First-principles data

formula & case & functional & remark & result \\
\hline
the second transition state in the aqueous cleavage of the Si-Si bond of Si(SiH3)(OH)2-SiH3 (a cluster model of silicon) by OH⁻ & 4 further explicit waters, etchant at 1 mol/L, associative path; at this point: Si-Si breaks & B3LYP-D4/C-PCM & - & Si-Si distance (bond to the leaving group) 2.973 Å; magnitude of the imaginary frequency 102 cm-1 \\
first transition state in the aqueous cleavage of the Si-Si bond of Si(OH)-Si at a corner of a ten-atom cage cut from silicon and capped with H, as on a (111) face (a cluster model of silicon) by HF with H3O⁺ & 3 further explicit waters, etchant at 1 mol/L, its parts already together, associative path; at this point: Si-F forms and H transfer & B3LYP-D4/C-PCM & - & Si-Si distance (bond to the leaving group) 2.344 Å; magnitude of the imaginary frequency 158 cm-1; Si-F distance (forming bond) 2.187 Å; angle between the forming bond and the bond to the leaving group 83 degrees \\
the first intermediate in the aqueous cleavage of the Si-Si bond of SiH2F-SiH3 (a cluster model of silicon) by F⁻ with NH4⁺ & 3 further explicit waters, etchant at 1 mol/L, its parts already together, associative path; at this point: adduct & B3LYP-D4/C-PCM & - & Si-Si distance (bond to the leaving group) 2.355 Å \\
second intermediate in the aqueous cleavage of the Si-Si bond of Si(OSiH3)(SiH3)2-SiH3 (a cluster model of silicon under its native oxide) by HF2⁻ & 3 further explicit waters, etchant at 1 mol/L, associative path; at this point: with the bond broken and a new group on the center & B3LYP-D4/C-PCM & - & Si-Si distance (bond to the leaving group) 3.847 Å; Si-F distance (new bond) 1.649 Å; angle between the new bond and the bond to the leaving group 173 degrees \\
the transition state in the aqueous oxidation of the Si-Si bond of Si(SiH3)F2-SiH3 (a cluster model of silicon) by H2O2 & no further explicit waters, etchant at 1 mol/L, one-step oxidation; at this point: 2 Si-O bonds form, Si-Si breaks, O-O breaks and H transfer & B3LYP-D4/C-PCM & a closed shell was kept, though an open one is lower & Si-Si distance (bond to the leaving group) 2.484 Å; magnitude of the imaginary frequency 501 cm-1; Si-O distance (forming bond) 1.854 Å; angle between the forming bond and the bond to the leaving group 73 degrees \\
transition state in the aqueous oxidation of the Si-Si bond of Si(SiH3)2F-SiH3 (a cluster model of silicon) by H2O2 with HCl & 3 further explicit waters, etchant at 1 mol/L, its parts already together, one-step oxidation; at this point: 2 Si-O bonds form, Si-Si breaks, O-O breaks and 2 H transfers & B3LYP-D4/C-PCM & - & Si-Si distance (bond to the leaving group) 2.423 Å; magnitude of the imaginary frequency 480 cm-1; Si-O distance (forming bond) 1.846 Å; angle between the forming bond and the bond to the leaving group 74 degrees \\
TS1 along the solution-phase (water) Si-Si bond-cleavage path of Si(OH)3-SiF3, a Si cluster model, by HF & 3 further explicit waters, etchant at 1 mol/L, associative path; at this point: Si-F forms and 2 H transfers & B3LYP-D4/C-PCM & - & Si-Si distance (bond to the leaving group) 2.316 Å; magnitude of the imaginary frequency 110 cm-1; Si-F distance (forming bond) 2.092 Å; angle between the forming bond and the bond to the leaving group 73 degrees \\
second intermediate on the aqueous OH⁻ pathway for breaking the Si-Si bond of the SiH2(SiH3)-SiH3 silicon cluster & 2 further explicit waters, etchant at 1 mol/L, associative path; at this point: with the bond broken and a new group on the center & B3LYP-D4/C-PCM & - & Si-Si distance (bond to the leaving group) 4.072 Å; Si-O distance (new bond) 1.665 Å; angle between the new bond and the bond to the leaving group 49 degrees \\
intermediate in the aqueous cleavage of the Si-Si bond of SiH(SiH3)2-SiH3 (a cluster model of silicon) by water & 6 further explicit waters, in pure water, associative path; at this point: adduct & B3LYP-D4/C-PCM & - & Si-Si distance (bond to the leaving group) 2.342 Å; Si-O distance (new bond) 1.900 Å; angle between the new bond and the bond to the leaving group 96 degrees \\
intermediate in the aqueous oxidation of the Si-Si bond of SiH(OH)-Si on an edge of a ten-atom cage cut from silicon and capped with H, as on a (100) face (a cluster model of silicon) by H2O2 with HCl & 3 further explicit waters, etchant at 1 mol/L, its parts already together, multistep oxidation; at this point: adduct & B3LYP-D4/C-PCM & - & Si-Si distance (bond to the leaving group) 2.364 Å \\
the first intermediate in the aqueous oxidation of the Si-Si bond of Si(SiH3)F2-SiH3 (a cluster model of silicon) by HO2⁻ & 6 further explicit waters, etchant at 1 mol/L, multistep oxidation; at this point: adduct & B3LYP-D4/C-PCM & - & Si-Si distance (bond to the leaving group) 2.360 Å; Si-O distance (new bond) 1.957 Å; angle between the new bond and the bond to the leaving group 88 degrees \\
the first intermediate in the aqueous cleavage of the Si-Si bond of Si(OH)3-Si(OH)3 (a cluster model of silicon) by F⁻ & 3 further explicit waters, etchant at 1 mol/L, associative path; at this point: adduct & B3LYP-D4/C-PCM & - & Si-Si distance (bond to the leaving group) 2.359 Å; Si-F distance (new bond) 1.818 Å; angle between the new bond and the bond to the leaving group 87 degrees \\